hexagonal AlZr4C3 [#194] by DFT-r2SCAN -> degree of elongation of the equilibrium particle shape 1.08, ECS flatness 1, dominant facet family's share of the equilibrium crystal shape (ECS) area 57 %, weighted surface energy of the Wulff shape 2.02 J m-2, energy of formation of a 5 nm nanocrystal -0.638 eV/atom, sphericity (Wulff construction) 0.91